{"formula": "first transition state in the aqueous cleavage of the Si-Si bond of Si(OH)F-Si on an edge of a ten-atom cage cut from silicon and capped with H, as on a (100) face (a cluster model of silicon) by HF2⁻", "case": "3 further explicit waters, etchant at 1 mol/L, associative path; at this point: Si-F forms", "xc": "ωB97M-V/SMD//B3LYP-D4", "Si(central)–Si(leaving) Wiberg index": 0.91, "IAO charge on the central Si atom [e]": 1.18, "charge of the departing Si atom in the intrinsic atomic orbital basis [e]": -0.01, "forming-bond Si–F Wiberg index": 0.14}